2H-AlN, complex of a calcium atom occupying an aluminum lattice site and a magnesium atom occupying an aluminum lattice site, charge +1, spin 3/2, about Cs symmetry, nucleus: Al with 4 N at 1.86 to 1.91 Å, 3.91 Å from the atom with the most spin, mean of 2 alike
functional: DD-PBE0 on HSE06 geometries
remark: a state with opposed spins is lower; the ground state is unsure; the isotropic part lacks core polarization
isotropic ²⁷Al hyperfine coupling a: -9.25 MHz
axial ²⁷Al hyperfine coupling b (A∥ = a + 2b): 0.32 MHz

Sb-doped ZnTe (F-43m, 5.6×10²⁰ cm⁻³, 3.12% of Te sites substituted), periodic array of neutral dopants, at the undoped r2SCAN+rVV10 lattice, no spin-orbit coupling
functional: LAK on r2SCAN geometries
remark: not checked against measurements
Fermi level below the valence band edge: 0.135 eV
Fermi level below the conduction band edge: 2.167 eV

atomic P on the TiN(100) surface, 1.4 P atoms/nm², most stable site
functional: rev-vdW-DF2
largest displacement of a host atom: 0.16 Å
strain energy of the host lattice: 0.39 eV

amorphous-phase InGaZnO$_4$, reaction Ga-O + CH3OH → Ga-OCH3 + H-O of one molecule with one Ga-O bond, at one 1.84 Å bond picked for a low transition state, with the attacked Ga bonded to 4 O, and the leaving O to 3 Ga at angles of 114° and 152° to the bond
functional: transition-state theory on r2SCAN+rVV10
remark: not checked against measurements; a learned potential made the glass; other bonds change too; the search is unsure in glasses with a metal; includes the molecule's move from another atom, where it may react more easily; the attacked bond doesn't fully break; a higher saddle may lie on the way; no tunnelling or back reaction
log10 of the rate constant in s⁻¹ (once the molecule is beside the bond, 400 °C): 9.6
log10 of the rate constant in s⁻¹ (once the molecule is beside the bond, 900 °C): 10.8

alpha-cristobalite SiO$_2$ (101) surface carrying 4.9 × 10¹⁴ single silanols/cm², band of the bend of OH bonded to Si (mixed with the Si-O stretch of OH bonded to Si; motion of the slab's own bonds; the lower in wavenumber of 2 such; 3 modes per cell) at the reacting site after the step Zn-O-H* + HfCl4 → Zn-O-HfCl3* + HCl (earlier: ZnMe2 binds at O-H and loses Me as CH4, then H2O replaces the grafted group's Me with OH, releasing CH4), 1.6 nm² cell
functional: PBEsol
remark: such values missed their lab check in r2SCAN+rVV10; the product may have lower forms
harmonic wavenumber (intensity-weighted mean): 890 cm-1

HfO$_2$/SiO$_2$ on a (001)-oriented silicon substrate, Si atom (bonded to 3 O at 1.61 to 1.70 Å and 1 Si at 2.38 Å; 1.1 Å from the defect's centre; 1.2 Å into the amorphous SiO2 from the SiO2/HfO2 interface nearest the channel's upper face) at an O vacancy (charge 0; 1.6 Å into the amorphous SiO2 from the SiO2/HfO2 interface nearest the channel's upper face) in a stack
functional: r2SCAN ΔSCF on HSE06 geometries
remark: atoms' shifts narrowly missed their lab check; one small model of the interface; a final state kept from drawing electrons into an empty level; the frozen core made Si's shifts 12% too large in test molecules; includes this model's interface dipole
core-level Si 2p binding-energy shift (relative to the mean line inside the Si without the defect): 3.31 eV

aluminum and vanadium co-doped Hf$_{0.5}$Zr$_{0.5}$O$_2$, monoclinic P21/c polymorph, 9.38% and 9.38% of cation sites respectively, stress-free, one quasi-random Hf13Zr13Al3V3O64 cell
functional: HSE06 on r2SCAN+rVV10 geometries
remark: not checked against measurements
calculated band gap (counting any defect levels): 3.48 eV

reaction Rh(EtCp)(cod)* + O* → Rh(EtCp)* + cyclo[CH(O)CH2CH2CHCHCH2CH2CH]* on Rh(100), cod: 1,5-cyclooctadiene
functional: r2SCAN+rVV10//rev-vdW-DF2
remark: this method puts whole depositions too far uphill; an adsorbed state has a lower form, perhaps behind a barrier
reaction energy (each species adsorbed separately): -1.85 eV

cubic ordered Ga$_{0.75}$Al$_{0.25}$P (P$\bar{4}$3m), chromium atom occupying a gallium lattice site, an ordered alloy
functional: HSE06
remark: less sure for a partly filled d or f shell; this method missed its lab check
transition level above valence band (+1/0): 0.42 eV
transition level below conduction band (+1/0): 1.87 eV
transition level above valence band (0/-1): 0.97 eV
transition level below conduction band (0/-1): 1.32 eV

thermal ALD of W on W(110) from W(CH3)6, then HCOOH, doses: 10 Pa for 2 s then 100 Pa for 10 s, with 5 s purges
functional: a mean-field microkinetic model on rev-vdW-DF2 (worse than guessing on published processes)
remark: this model missed its lab check; the model has no sink for the precursor's carbon, so any that stays limits growth; no sign that the precursor is stable; saturation is unsure, as dense layers rebuild the surface; rests on which adsorbates are assumed to crowd each other; the precursor may go on decomposing, so the real window may end far lower; the film may be impure
highest temperature of the ALD window (scanned from 50 to 400 °C): 400 °C

hexagonal La$_2$O$_3$, complex of a fluorine atom occupying an oxygen lattice site and a silicon atom occupying a lanthanum lattice site, charge +1, spin 1/2, on the O site with 6 La at a mean 2.73 Å, about C1 symmetry, nucleus: Si with 4 O at 1.65 to 1.68 Å, part of the defect, 3.97 Å from the atom with the most spin
functional: HSE06
remark: this charge is never the stable one; the cell is far too small for this state
net spin on the atom (in its Voronoi cell): 0.004 electrons
net s spin on the atom (in its PAW sphere): 0.002 electrons
net p spin on the atom (in its PAW sphere): 0.001 electrons
net d spin on the atom (in its PAW sphere): 0.001 electrons

monoclinic HfO$_2$, complex of a lutetium atom occupying a hafnium lattice site and a titanium atom occupying a hafnium lattice site, charge 0, spin 1/2, about C1 symmetry, nucleus: Ti with 7 O at 1.82 to 2.24 Å, part of the defect, 2.08 Å from the atom with the most spin
functional: r2SCAN on HSE06 geometries
remark: transition-metal guests' couplings missed their lab check; the orbital term is left out, and may be large; in a test radical the isotropic part was over 25% off the all-electron value
axial ⁴⁷Ti hyperfine coupling b (A∥ = a + 2b): -0.24 MHz

B1 MgO, complex of a nitrogen atom occupying an oxygen lattice site and a sodium atom occupying a magnesium lattice site, charge +3, spin 1/2, about C1 symmetry, nucleus: O with 6 Mg at 1.88 to 2.21 Å, 3.13 Å from the atom with the most spin
functional: HSE06
isotropic ¹⁷O hyperfine coupling a: -1.10 MHz
axial ¹⁷O hyperfine coupling b (A∥ = a + 2b): -1.04 MHz
quadrupole coupling eQVzz/h of ¹⁷O: 0.76 MHz
field-gradient asymmetry η: 0.55
net spin on the atom (in its Voronoi cell): 0.004 electrons
net p spin on the atom (in its PAW sphere): 0.004 electrons

Si(100)-(2×1), with one OH and one H on each dimer, and every OH on the same side of the row, band of the bend of OH bonded to Si (mixed with the Si-O stretch of OH bonded to Si; 3 modes per cell) at the reacting site before the step O-H* + HfCl4 → O-HfCl3* + HCl, 1.2 nm² cell
functional: r2SCAN+rVV10
share of the named motion in the band: 70 %

NiCp(NO) adsorbed on Ni-terminated δ-Ni2Si(100) (axes b < a < c) precovered with 4.8 I per nm², 1.05 nm² cell
functional: RPBE//rev-vdW-DF2
remark: the same calculation in rev-vdW-DF2 missed its lab check on clean surfaces; an adsorbate's ring lies on the surface, and has nearly left its metal; it binds differently on the clean surface
change in adsorption energy from the clean surface (positive if weaker): 2.04 eV

4H-SiC, beryllium atom occupying a carbon lattice site, 4H polytype, charge -1, spin 1/2, on the quasi-cubic site of C, about Cs symmetry, nucleus: C with 4 Si at 1.88 to 1.92 Å, 3.08 Å from the atom with the most spin, mean of 2 alike
functional: HSE06
principal ¹³C hyperfine value (smallest in size): 19.1 MHz
principal ¹³C hyperfine value (middle in size): 19.3 MHz
principal ¹³C hyperfine value (largest in size): 44.6 MHz
core-polarization part of the isotropic ¹³C hyperfine coupling: -9.00 MHz